CaSe (P63/mmc) was studied in r²SCAN, where its K0 equals 51 GPa. In experiments on CaSe (Fm-3m), the bulk modulus is 51 GPa.
Within r2SCAN+rVV10, WMoO₆ (Pmn2₁) is found to have a heat of formation of -2.2 eV/atom.
Within r2SCAN+rVV10, Sc₄RuCl₆ (Pbam) is found to have a magnetization M of 0.0 μB/atom.
Within HSE, Mn₂TiO₅ (Cmc2₁) is found to have a heat of formation of -2.3 eV/atom.
Within r²SCAN, ReIr₃Pt₂ (P2/m) is found to have a K0 of 337 GPa.
Within r²SCAN, Na₁₅Al₁₇Se₃₂ (P1) is found to have a crystallographic density Dx of 3.35 g/cc, a formation energy ΔEcp relative to the most competing phases of 27 meV atom⁻¹ and an energy of cohesion of 3.65 eV/atom.
Sr₂N (distrontium nitride) (P6₃mc) was studied in r2SCAN+rVV10, where its crystallographic density Dx equals 3.57 g/cc, its formation energy ΔEcp relative to the most competing phases equals -93 meV atom⁻¹, its energy of cohesion equals 3.62 eV/atom and its electronic DOS g(EF) equals 0.29 per eV per atom. When Sr2N (R-3m) is measured, the density is 3.547 g/cm³ (X-ray).
The (010) surface of HfPd (Cmcm) was studied in r²SCAN, where its surface energy equals 1.7 J/m^2.